Relaxed structures from a DFT study of Mn substituting for Si at the coincidence interface of tetragonal MoSi2(110) with O-terminated α-quartz SiO2(0001)

They can include metastable forms and reference structures, such as a clean host or a free molecule. Learned potentials proposed many of the starting structures, and made any amorphous part.

A periodic cell (MnMo47O84Si128, net moment 1.9 μB), relaxed in r2SCAN with the first 48 atoms held:
260
Lattice="13.5521 0 0 6.7438 11.755 0 -0.2335 0.089 22.9267" pbc="T T T"
Si 16.516 5.208 0.252
Si 14.206 8.975 0.281
Si 16.353 10.419 0.336
Si 7.395 2.476 0.444
Si 11.933 5.32 0.374
Si 7.378 5.059 0.493
Si 9.69 6.48 0.521
Si 7.354 10.395 0.459
Si 11.919 10.469 0.474
Mo 9.691 11.632 0.635
Si 2.939 2.711 0.666
Mo 9.672 3.852 0.741
Mo 14.16 3.919 0.703
Mo 7.372 7.801 0.739
Mo 16.52 7.82 0.676
Mo 18.681 11.581 0.721
Si 5.207 1.284 0.845
Mo 5.17 3.839 0.82
Si 14.221 6.475 0.783
Mo 11.906 7.844 0.814
Mo 14.148 11.671 0.774
Si 9.551 1.259 0.918
Si 5.196 6.381 0.853
Si 9.777 9.135 0.862
Si 18.684 9.075 0.961
Si 13.561 1.619 1.105
Si 11.735 5.017 20.385
Si 16.52 6.663 20.63
Si 7.005 3.799 20.745
Si 12.997 10.16 20.708
Si 10.858 0.272 20.845
Si 2.146 1.629 20.866
O 11.549 3.495 20.899
Si 7.978 8.313 20.953
O 2.802 5.294 21.49
O 13.618 8.91 21.526
O 2.365 0.235 21.636
O 16.378 7.924 21.607
O 7.434 2.557 21.688
O 6.739 5.064 21.739
O 11.591 6.006 21.662
O 17.234 10.795 21.851
O 12.468 11.173 21.883
O 11.331 1.356 22
O 8.478 7.139 22.009
O 7.2 9.367 21.969
O 1.94 2.75 22.056
Si 11.523 3.014 22.494
Si 4.028 0.564 2.943
Mo 1.798 1.887 2.883
Si 8.573 3.205 2.908
Si 13.047 3.308 2.924
Si 6.301 4.484 2.928
Si 10.805 4.503 2.855
Si 15.31 4.531 2.896
Mo 8.554 5.83 2.933
Si 10.819 7.132 2.938
Si 15.355 7.149 2.921
Si 8.514 8.413 2.936
Si 13.06 8.456 2.915
Si 8.549 11.038 2.892
Si 13.069 11.021 2.902
Si 17.548 11.034 2.888
Si 8.533 0.553 3.006
Mo 6.288 1.893 3.008
Mo 10.833 1.872 2.983
Si 4.047 3.231 2.964
Mo 4.035 5.833 3.006
Mo 13.072 5.841 2.957
Si 6.309 7.118 2.976
Si 17.536 8.422 3.021
Mo 6.295 9.728 3.014
Mo 10.786 9.747 3.018
Mo 15.325 9.73 3.003
Si 13.07 0.473 3.067
Si 5.185 1.247 5.187
Si 0.666 1.258 5.21
Si 9.713 1.257 5.202
Si 2.892 2.55 5.189
Si 7.432 2.554 5.221
Si 11.939 2.559 5.214
Mo 14.201 3.848 5.19
Mo 5.165 3.859 5.22
Mo 9.689 3.86 5.198
Si 7.44 5.168 5.189
Si 11.939 5.17 5.202
Si 16.449 5.172 5.221
Si 5.146 6.467 5.214
Si 9.66 6.454 5.173
Si 14.178 6.471 5.18
Mo 7.42 7.771 5.229
Mo 11.932 7.774 5.211
Mo 16.448 7.775 5.243
Si 5.165 9.085 5.242
Si 9.676 9.086 5.203
Si 14.201 9.094 5.196
Si 7.407 10.367 5.247
Si 11.928 10.383 5.223
Si 16.43 10.376 5.211
Mo 9.647 11.712 5.203
Mo 14.178 11.697 5.23
Mo 18.7 11.69 5.237
Si 4.031 0.584 7.422
Mo 1.768 1.89 7.446
Mo 4.031 5.828 7.435
Si 10.803 7.116 7.441
Si 8.568 0.61 7.461
Si 13.052 0.607 7.472
Mo 6.303 1.899 7.459
Mo 10.807 1.925 7.452
Si 4.038 3.229 7.468
Si 8.572 3.212 7.5
Si 13.056 3.2 7.539
Si 6.285 4.506 7.476
Si 10.807 4.484 7.516
Si 15.315 4.502 7.519
Mo 8.553 5.795 7.472
Mo 13.061 5.818 7.457
Si 6.283 7.116 7.497
Si 15.338 7.117 7.462
Si 8.54 8.409 7.487
Si 13.061 8.432 7.473
Si 17.609 8.463 7.549
Mo 6.277 9.71 7.499
Mo 10.788 9.729 7.459
Mo 15.31 9.751 7.483
Si 8.516 11.028 7.49
Si 17.579 11.05 7.504
Si 13.047 11.052 7.498
Si 5.115 1.267 9.635
Si 2.892 2.51 9.641
Mo 5.131 3.852 9.633
Mo 9.591 11.691 9.647
Si 9.797 1.284 9.725
Si 14.142 1.27 9.688
Si 7.365 2.565 9.73
Mo 14.229 3.821 9.742
Si 7.459 5.093 9.708
Si 12.004 5.082 9.718
Si 9.714 6.438 9.685
Si 5.094 6.471 9.727
Si 14.193 6.453 9.687
Mo 7.442 7.706 9.722
Mo 11.963 7.75 9.657
Mo 16.434 7.867 9.722
Si 9.727 9.045 9.726
Si 11.846 10.384 9.749
Mo 14.125 11.743 9.689
Mo 18.701 11.68 9.652
Mo 9.725 3.851 9.775
Si 14.175 9.159 9.76
Si 7.38 10.33 9.774
Si 16.398 10.49 9.751
Mn 16.433 5.244 9.878
Mo 5.126 9.147 10.208
Mo 11.97 2.522 10.791
Si 2.347 4.148 11.829
Si 6.787 0.533 11.929
O 10.074 3.688 11.931
Si 7.634 6.716 11.917
Si 16.664 8.74 11.945
Si 8.951 11.367 11.918
Si 12.311 7.562 11.987
O 3.61 3.21 12.386
O 18.27 8.792 12.527
O 5.446 1.246 12.554
O 12.533 2.006 12.591
O 0.879 0.054 12.749
O 8.762 5.863 12.722
O 13.602 6.933 12.753
O 9.626 10.197 12.807
O 6.34 6.669 12.943
O 15.8 9.643 12.964
O 7.711 0.234 13.233
Si 9.458 4.451 13.213
O 15.309 4.874 13.174
O 11.365 8.126 13.178
Si 4.557 2.343 13.374
Si 13.41 1.046 13.554
Si 5.558 7.904 13.64
Si 14.37 6.006 13.845
Si 10.47 9.301 13.835
O 8.279 3.621 14.022
Si 15.255 10.789 13.971
O 5.609 3.321 14.108
O 10.635 4.848 14.265
O 6.689 8.843 14.317
O 12.392 0.143 14.446
O 3.542 1.559 14.366
O 14.407 1.871 14.547
O 11.505 10.302 14.565
O 13.245 5.283 14.73
O 15.346 6.972 14.71
O 4.453 7.333 14.655
O 16.511 11.433 14.713
O 9.379 8.569 14.762
O 14.186 10.08 14.942
Si 6.963 3.541 14.98
Si 2.267 1.844 15.344
Si 11.771 5.126 15.376
Si 7.901 8.717 15.4
Si 17.894 11.763 15.47
Si 16.701 7.105 15.591
Si 12.729 10.256 15.627
O 6.759 4.929 15.79
O 7.061 2.306 16.032
O 2.459 3.295 16.001
O 10.912 1.401 16.242
O 11.424 6.502 16.166
O 7.647 7.393 16.253
O 7.895 10.047 16.291
O 11.878 3.877 16.394
O 3.381 5.748 16.423
O 12.688 11.651 16.42
O 2.302 0.674 16.459
O 16.563 8.4 16.549
O 12.499 8.962 16.538
O 18.173 10.54 16.5
Si 7.284 5.973 16.904
Si 6.58 1.205 17.122
Si 2.716 4.439 17.104
Si 11.321 2.611 17.222
Si 11.962 7.604 17.221
Si 8.495 11.156 17.288
Si 17.368 9.491 17.446
O 8.636 5.362 17.538
O 14.837 4.854 17.731
O 7.922 0.743 17.909
O 10 3.105 18.019
O 6.113 6.273 17.98
O 13.243 7.008 17.994
O 5.41 1.788 18.081
O 12.481 2.06 18.21
O 3.751 3.876 18.198
O 10.72 8.052 18.168
O 9.702 10.528 18.172
O 7.252 11.626 18.192
O 4.919 8.698 18.334
O 16.268 10.331 18.299
Si 9.354 4.449 18.654
Si 14.176 5.93 18.748
Si 5.565 7.376 19.04
Si 15.345 11.49 18.971
Si 13.247 0.934 19.081
Si 4.542 2.761 19.054
Si 10.349 9.342 19.077
O 10.562 5.316 19.305
O 15.382 6.708 19.472
O 8.217 4.058 19.72
O 13.213 5.128 19.756
O 11.719 9.819 19.778
O 14.145 10.829 19.806
O 9.572 0.618 19.942
O 3.436 1.948 19.922
O 4.435 6.67 19.929
O 6.867 7.809 19.912
O 18.896 11.81 19.909
O 0.763 1.677 20.032
O 5.606 3.506 20.002
O 9.248 8.917 20.189

A periodic cell (MnMo47O84Si128, net moment 2.8 μB), relaxed in r2SCAN with the first 48 atoms held:
260
Lattice="13.5521 0 0 6.7438 11.755 0 -0.2335 0.089 22.9267" pbc="T T T"
Si 16.516 5.208 0.252
Si 14.206 8.975 0.281
Si 16.353 10.419 0.336
Si 7.395 2.476 0.444
Si 11.933 5.32 0.374
Si 7.378 5.059 0.493
Si 9.69 6.48 0.521
Si 7.354 10.395 0.459
Si 11.919 10.469 0.474
Mo 9.691 11.632 0.635
Si 2.939 2.711 0.666
Mo 9.672 3.852 0.741
Mo 14.16 3.919 0.703
Mo 7.372 7.801 0.739
Mo 16.52 7.82 0.676
Mo 18.681 11.581 0.721
Si 5.207 1.284 0.845
Mo 5.17 3.839 0.82
Si 14.221 6.475 0.783
Mo 11.906 7.844 0.814
Mo 14.148 11.671 0.774
Si 9.551 1.259 0.918
Si 5.196 6.381 0.853
Si 9.777 9.135 0.862
Si 18.684 9.075 0.961
Si 13.561 1.619 1.105
Si 11.735 5.017 20.385
Si 16.52 6.663 20.63
Si 7.005 3.799 20.745
Si 12.997 10.16 20.708
Si 10.858 0.272 20.845
Si 2.146 1.629 20.866
O 11.549 3.495 20.899
Si 7.978 8.313 20.953
O 2.802 5.294 21.49
O 13.618 8.91 21.526
O 2.365 0.235 21.636
O 16.378 7.924 21.607
O 7.434 2.557 21.688
O 6.739 5.064 21.739
O 11.591 6.006 21.662
O 17.234 10.795 21.851
O 12.468 11.173 21.883
O 11.331 1.356 22
O 8.478 7.139 22.009
O 7.2 9.367 21.969
O 1.94 2.75 22.056
Si 11.523 3.014 22.494
Si 4.032 0.563 2.944
Mo 1.801 1.885 2.88
Si 8.575 3.204 2.913
Si 13.047 3.307 2.925
Si 6.305 4.482 2.929
Si 10.804 4.501 2.861
Si 15.311 4.529 2.895
Mo 8.555 5.827 2.936
Si 10.819 7.131 2.94
Si 15.355 7.148 2.92
Si 8.515 8.411 2.935
Si 13.061 8.454 2.914
Si 8.551 11.036 2.89
Si 13.071 11.022 2.905
Si 17.549 11.034 2.889
Si 8.536 0.554 3.01
Mo 6.291 1.892 3.011
Mo 10.834 1.872 2.985
Si 4.05 3.229 2.965
Mo 4.037 5.83 3.008
Mo 13.073 5.841 2.957
Si 6.312 7.116 2.976
Si 17.537 8.422 3.019
Mo 6.297 9.727 3.014
Mo 10.788 9.745 3.017
Mo 15.326 9.73 3.005
Si 13.072 0.472 3.065
Si 5.19 1.249 5.198
Si 0.67 1.256 5.207
Si 9.714 1.257 5.215
Si 2.894 2.546 5.184
Si 7.44 2.553 5.232
Si 11.939 2.557 5.215
Mo 14.203 3.845 5.187
Mo 5.166 3.863 5.224
Mo 9.691 3.856 5.21
Si 7.443 5.162 5.199
Si 11.94 5.167 5.207
Si 16.451 5.17 5.222
Si 9.662 6.449 5.178
Si 5.149 6.464 5.209
Si 14.178 6.467 5.179
Mo 7.42 7.768 5.232
Mo 11.933 7.769 5.214
Mo 16.45 7.769 5.241
Si 5.165 9.085 5.239
Si 9.678 9.084 5.202
Si 14.201 9.092 5.192
Si 7.41 10.366 5.245
Si 11.928 10.383 5.224
Si 16.433 10.376 5.212
Mo 9.647 11.709 5.199
Mo 14.182 11.695 5.236
Mo 18.701 11.69 5.235
Si 4.038 0.577 7.415
Mo 1.767 1.902 7.447
Mo 6.287 1.892 7.444
Si 10.806 7.111 7.443
Si 15.321 7.14 7.442
Si 8.556 0.624 7.496
Si 13.055 0.604 7.465
Mo 10.823 1.922 7.463
Si 4.046 3.218 7.454
Si 13.061 3.199 7.524
Si 6.3 4.485 7.496
Si 10.812 4.481 7.525
Si 15.317 4.498 7.511
Mo 4.012 5.83 7.464
Mo 8.552 5.799 7.478
Mo 13.078 5.804 7.472
Si 6.288 7.118 7.489
Si 8.547 8.407 7.487
Si 13.057 8.434 7.473
Si 17.614 8.464 7.545
Mo 6.279 9.712 7.492
Mo 10.789 9.726 7.456
Mo 15.317 9.739 7.472
Si 8.519 11.024 7.485
Si 13.052 11.042 7.5
Si 17.574 11.051 7.499
Si 8.565 3.201 7.578
Si 5.153 1.283 9.623
Si 2.917 2.461 9.626
Mo 5.113 3.889 9.627
Mo 9.598 11.68 9.641
Mo 18.692 11.687 9.647
Si 14.146 1.25 9.665
Si 9.757 1.284 9.726
Si 7.421 5.098 9.723
Si 12.041 5.086 9.745
Si 2.947 5.243 9.743
Si 5.139 6.483 9.715
Si 9.722 6.451 9.682
Si 14.187 6.463 9.693
Mo 7.45 7.716 9.723
Mo 11.962 7.75 9.653
Mo 16.447 7.836 9.697
Si 9.735 9.047 9.729
Si 16.417 10.464 9.74
Mo 14.134 11.671 9.704
Mo 14.294 3.81 9.784
Mo 9.761 3.866 9.815
Si 14.191 9.137 9.761
Si 7.374 10.332 9.768
Si 11.855 10.372 9.765
Mn 7.418 2.539 10.056
Mo 5.135 9.132 10.21
Mo 11.986 2.508 10.778
Si 6.743 0.529 11.931
O 10.048 3.71 11.939
Si 15.626 3.95 11.855
Si 7.624 6.733 11.918
Si 16.651 8.721 11.93
Si 8.943 11.376 11.907
Si 12.301 7.59 11.977
O 3.529 3.241 12.311
O 5.394 1.256 12.549
O 18.256 8.802 12.526
O 12.499 1.991 12.583
O 0.868 0.063 12.737
O 8.749 5.889 12.737
O 13.596 6.983 12.759
O 9.624 10.229 12.818
O 6.321 6.678 12.935
O 15.776 9.63 12.942
O 15.312 4.934 13.117
O 7.653 0.208 13.242
Si 9.423 4.467 13.221
O 11.338 8.135 13.165
Si 4.499 2.379 13.319
Si 13.387 1.038 13.545
Si 5.546 7.914 13.637
Si 14.352 6.033 13.832
Si 10.47 9.323 13.834
O 8.228 3.632 14.002
Si 15.24 10.777 13.954
O 5.551 3.36 14.056
O 3.486 1.605 14.316
O 10.598 4.836 14.283
O 6.684 8.852 14.307
O 12.387 0.134 14.45
O 14.373 1.896 14.524
O 11.528 10.312 14.548
O 13.222 5.275 14.685
O 15.331 6.967 14.723
O 4.44 7.347 14.655
O 16.505 11.441 14.668
O 9.38 8.609 14.776
Si 6.906 3.53 14.952
O 14.204 10.066 14.964
Si 2.23 1.834 15.328
Si 11.761 5.108 15.367
Si 7.89 8.701 15.395
Si 17.875 11.75 15.456
Si 16.694 7.091 15.593
Si 12.736 10.239 15.626
O 6.711 4.884 15.816
O 6.998 2.262 15.968
O 2.423 3.258 16.038
O 11.424 6.472 16.179
O 7.648 7.333 16.176
O 10.899 1.378 16.25
O 2.273 0.611 16.382
O 11.89 3.847 16.367
O 3.38 5.713 16.389
O 7.849 9.982 16.353
O 12.486 8.932 16.509
O 18.142 10.514 16.472
O 12.68 11.612 16.455
O 16.552 8.364 16.578
Si 7.266 5.952 16.891
Si 6.56 1.195 17.11
Si 2.704 4.429 17.106
Si 11.318 2.6 17.213
Si 11.952 7.591 17.221
Si 8.481 11.132 17.281
Si 17.349 9.483 17.446
O 8.619 5.353 17.537
O 14.829 4.871 17.724
O 7.912 0.767 17.906
O 9.999 3.11 18.004
O 6.106 6.3 17.964
O 13.231 7.015 18.01
O 5.395 1.796 18.064
O 12.476 2.061 18.209
O 3.74 3.884 18.207
O 10.71 8.054 18.16
O 9.703 10.534 18.168
O 7.257 11.645 18.187
O 4.909 8.716 18.348
O 16.249 10.34 18.282
Si 9.352 4.448 18.651
Si 14.171 5.937 18.753
Si 5.56 7.388 19.04
Si 15.335 11.503 18.963
Si 13.245 0.94 19.083
Si 4.538 2.764 19.051
Si 10.347 9.345 19.073
O 10.563 5.313 19.3
O 15.38 6.711 19.475
O 8.221 4.055 19.724
O 13.214 5.125 19.759
O 11.719 9.814 19.777
O 14.137 10.839 19.801
O 9.574 0.617 19.936
O 3.435 1.947 19.921
O 4.433 6.671 19.924
O 6.865 7.811 19.913
O 18.897 11.811 19.909
O 0.761 1.683 20.035
O 5.61 3.504 19.995
O 9.245 8.919 20.185

A periodic cell (MnMo47O84Si128, net moment 2.1 μB), relaxed in r2SCAN with the first 48 atoms held:
260
Lattice="13.5521 0 0 6.7438 11.755 0 -0.2335 0.089 22.9267" pbc="T T T"
Si 16.516 5.208 0.252
Si 14.206 8.975 0.281
Si 16.353 10.419 0.336
Si 7.395 2.476 0.444
Si 11.933 5.32 0.374
Si 7.378 5.059 0.493
Si 9.69 6.48 0.521
Si 7.354 10.395 0.459
Si 11.919 10.469 0.474
Mo 9.691 11.632 0.635
Si 2.939 2.711 0.666
Mo 9.672 3.852 0.741
Mo 14.16 3.919 0.703
Mo 7.372 7.801 0.739
Mo 16.52 7.82 0.676
Mo 18.681 11.581 0.721
Si 5.207 1.284 0.845
Mo 5.17 3.839 0.82
Si 14.221 6.475 0.783
Mo 11.906 7.844 0.814
Mo 14.148 11.671 0.774
Si 9.551 1.259 0.918
Si 5.196 6.381 0.853
Si 9.777 9.135 0.862
Si 18.684 9.075 0.961
Si 13.561 1.619 1.105
Si 11.735 5.017 20.385
Si 16.52 6.663 20.63
Si 7.005 3.799 20.745
Si 12.997 10.16 20.708
Si 10.858 0.272 20.845
Si 2.146 1.629 20.866
O 11.549 3.495 20.899
Si 7.978 8.313 20.953
O 2.802 5.294 21.49
O 13.618 8.91 21.526
O 2.365 0.235 21.636
O 16.378 7.924 21.607
O 7.434 2.557 21.688
O 6.739 5.064 21.739
O 11.591 6.006 21.662
O 17.234 10.795 21.851
O 12.468 11.173 21.883
O 11.331 1.356 22
O 8.478 7.139 22.009
O 7.2 9.367 21.969
O 1.94 2.75 22.056
Si 11.523 3.014 22.494
Si 4.031 0.563 2.943
Mo 1.801 1.885 2.882
Si 8.575 3.204 2.911
Si 13.049 3.308 2.925
Si 6.304 4.483 2.927
Si 10.806 4.503 2.858
Si 15.311 4.53 2.896
Mo 8.555 5.829 2.932
Si 10.82 7.131 2.94
Si 15.356 7.148 2.923
Si 8.516 8.413 2.936
Si 13.062 8.454 2.915
Si 8.552 11.037 2.89
Si 13.071 11.021 2.903
Si 17.548 11.034 2.889
Si 8.534 0.553 3.007
Mo 6.291 1.892 3.009
Mo 10.835 1.873 2.983
Si 4.05 3.231 2.966
Mo 4.037 5.831 3.008
Mo 13.074 5.842 2.957
Si 6.309 7.117 2.976
Si 17.536 8.421 3.02
Mo 6.298 9.727 3.013
Mo 10.788 9.746 3.017
Mo 15.327 9.73 3.005
Si 13.074 0.473 3.066
Si 5.19 1.248 5.188
Si 0.671 1.257 5.212
Si 9.715 1.256 5.203
Si 2.895 2.547 5.188
Si 7.436 2.555 5.229
Si 11.941 2.558 5.214
Mo 14.203 3.846 5.189
Mo 5.168 3.861 5.225
Mo 9.694 3.856 5.201
Si 2.902 5.17 5.223
Si 7.439 5.165 5.189
Si 11.942 5.168 5.206
Si 5.15 6.463 5.213
Si 9.665 6.451 5.182
Si 14.179 6.467 5.181
Mo 7.419 7.77 5.229
Mo 11.938 7.771 5.212
Mo 16.45 7.771 5.245
Si 5.162 9.085 5.242
Si 9.679 9.083 5.2
Si 14.202 9.091 5.196
Si 7.41 10.368 5.242
Si 11.93 10.381 5.224
Si 16.432 10.375 5.212
Mo 9.651 11.711 5.202
Mo 14.181 11.695 5.233
Mo 18.7 11.694 5.233
Si 4.037 0.576 7.42
Mo 8.57 5.795 7.429
Si 10.799 7.105 7.433
Si 15.322 7.137 7.448
Si 8.572 0.612 7.46
Si 13.056 0.603 7.467
Mo 1.776 1.903 7.454
Mo 6.307 1.89 7.463
Mo 10.816 1.923 7.459
Si 4.055 3.221 7.454
Si 8.572 3.222 7.529
Si 13.064 3.196 7.525
Si 6.311 4.509 7.513
Si 10.816 4.481 7.528
Si 15.32 4.497 7.513
Mo 4.01 5.829 7.466
Mo 13.08 5.8 7.479
Si 6.303 7.112 7.515
Si 8.54 8.411 7.484
Si 13.052 8.426 7.482
Mo 6.271 9.729 7.475
Mo 10.79 9.726 7.458
Mo 15.313 9.743 7.488
Si 8.517 11.024 7.479
Si 13.052 11.046 7.502
Si 17.578 11.048 7.504
Si 17.619 8.459 7.556
Si 5.132 1.257 9.631
Si 2.938 2.453 9.648
Mo 5.149 3.866 9.622
Mo 9.593 11.668 9.639
Mo 18.703 11.694 9.65
Si 0.6 1.256 9.67
Si 9.781 1.263 9.715
Si 12.043 5.065 9.747
Si 2.948 5.232 9.736
Si 9.664 6.426 9.661
Si 5.143 6.463 9.726
Si 14.175 6.463 9.706
Mo 11.931 7.733 9.659
Mo 7.414 7.772 9.707
Mo 16.442 7.829 9.712
Si 9.703 9.045 9.728
Mo 14.129 11.74 9.692
Si 7.401 2.589 9.758
Mo 9.754 3.816 9.823
Mo 14.305 3.809 9.788
Si 14.181 9.144 9.756
Si 7.371 10.351 9.763
Si 11.838 10.365 9.757
Si 16.409 10.47 9.751
Mn 7.429 5.161 9.919
Mo 5.175 9.113 10.201
Mo 11.971 2.482 10.78
Si 6.748 0.549 11.916
O 10.009 3.706 11.949
Si 15.595 3.943 11.877
Si 7.477 6.44 11.914
Si 16.641 8.718 11.937
Si 8.945 11.372 11.907
Si 12.281 7.583 11.985
O 3.497 3.245 12.335
O 5.408 1.31 12.5
O 18.249 8.833 12.515
O 12.494 1.98 12.584
O 0.863 0.056 12.732
O 13.584 6.99 12.763
O 9.622 10.225 12.821
O 8.701 5.877 12.856
O 15.761 9.64 12.934
O 6.22 6.651 12.961
O 15.297 4.946 13.126
O 7.625 0.213 13.242
O 11.319 8.121 13.173
Si 4.495 2.39 13.317
Si 9.399 4.442 13.252
Si 13.391 1.032 13.545
Si 5.529 7.939 13.638
Si 14.338 6.044 13.841
Si 10.473 9.327 13.839
Si 15.236 10.792 13.949
O 8.226 3.578 14.037
O 5.537 3.364 14.071
O 3.501 1.582 14.311
O 10.6 4.788 14.297
O 6.702 8.855 14.277
O 12.398 0.136 14.465
O 14.388 1.898 14.506
O 11.556 10.316 14.519
O 16.511 11.471 14.631
O 13.212 5.282 14.692
O 15.314 6.983 14.729
O 4.411 7.432 14.678
O 9.397 8.642 14.815
Si 6.894 3.505 14.969
O 14.223 10.087 14.983
Si 2.24 1.816 15.319
Si 11.756 5.086 15.375
Si 7.887 8.697 15.387
Si 17.87 11.746 15.452
Si 16.675 7.104 15.604
Si 12.741 10.227 15.623
O 6.709 4.855 15.839
O 6.964 2.227 15.97
O 2.436 3.236 16.04
O 7.638 7.315 16.142
O 11.403 6.442 16.195
O 10.895 1.36 16.269
O 2.265 0.583 16.361
O 11.91 3.825 16.372
O 3.379 5.702 16.357
O 7.813 9.962 16.368
O 18.11 10.488 16.446
O 12.479 8.897 16.466
O 12.663 11.576 16.49
O 16.513 8.342 16.63
Si 7.263 5.949 16.887
Si 6.543 1.17 17.124
Si 2.712 4.423 17.094
Si 11.315 2.591 17.221
Si 11.949 7.573 17.213
Si 8.468 11.117 17.276
O 8.618 5.368 17.544
Si 17.336 9.475 17.454
O 14.842 4.866 17.72
O 7.907 0.763 17.91
O 9.994 3.117 17.997
O 6.105 6.311 17.958
O 13.238 7.007 17.995
O 5.386 1.777 18.081
O 12.466 2.057 18.227
O 3.754 3.888 18.196
O 10.721 8.052 18.162
O 9.694 10.522 18.16
O 7.256 11.649 18.185
O 16.255 10.347 18.296
O 4.911 8.724 18.35
Si 9.35 4.453 18.65
Si 14.175 5.931 18.747
Si 5.559 7.393 19.039
Si 15.336 11.507 18.971
Si 13.244 0.936 19.09
Si 4.537 2.766 19.052
Si 10.348 9.342 19.071
O 10.562 5.314 19.303
O 15.378 6.707 19.477
O 8.22 4.054 19.723
O 13.212 5.123 19.752
O 11.718 9.82 19.774
O 14.14 10.841 19.808
O 9.574 0.626 19.94
O 3.429 1.956 19.92
O 4.432 6.674 19.921
O 6.864 7.812 19.914
O 18.898 11.802 19.914
O 0.758 1.679 20.04
O 5.609 3.505 19.995
O 9.247 8.915 20.185
